MgZnSi2Sb4 [I-4, #82] was studied in r2SCAN meta-GGA, where its volume equals 28.7 Å³/atom. FeGa [Cmcm] was studied in DFT (PBEsol) (remark: not the ground state), where its formation energy equals -0.03 eV/atom. LaZnGe [P4/nmm, #129] was studied in HSE06 hybrid DFT, where its calculated band gap equals 0.00 eV. Within r2SCAN meta-GGA, rock-salt ScP [Fm-3m] is found to have a density of 3.353 g/cm³, a mean distance to the nearest neighbour of 2.659 Å, a lattice constant a of 5.318 Å and a mean distance from the Sc site to its 6 nearest neighbours of 2.659 Å. When ScP (Fm-3m) is measured, the density is 3.364 g/cm³ (X-ray) and a = 5.312 Å (NaCl type). Within r2SCAN meta-GGA, Mg3Zn2In [P4/mmm, #123] is found to have a density of 4.586 g/cm³, a mean distance to the nearest neighbour of 2.889 Å, a lattice constant a of 3.192 Å, a lattice constant c of 11.32 Å and a mean distance from the Zn site to its 13 nearest neighbours of 2.987 Å. Within BEEF-vdW, Sc2ZrPd3 [Immm, #71] is found to have a calculated band gap of 0.00 eV. Within r2SCAN meta-GGA, LaPt3 [Pm-3m, #221] (in the unit cell of LaSn3) (remark: doubtful) is found to have a mean Fermi velocity of 3.697 10⁵ m/s. CrGa2O4 [P-3m1, #164] was studied in TM, where its magnetic moment equals 0.50 μB/atom. Mg4Cu3Ga [P4/mmm, #123] was studied in HSE06 hybrid DFT, where its lowest optical phonon at the zone centre (negative if imaginary) equals 72.70 cm⁻¹. Within PET-OMAD-S (machine-learned potential), Hf2S [P63/mmc] is found to have a volume of 18.9 Å³/atom. Within DFT (PBEsol), MnRuAuAl [F-43m] (remark: doubtful: the cell is unstable against strain in DFT) is found to have an elastic constant C11 of 158.4 GPa, an elastic constant C12 of 201.4 GPa and an elastic constant C44 of 106.1 GPa. TiMoN [P4/nmm, #129] was studied in DFT (PBEsol), where its bulk modulus equals 264 GPa.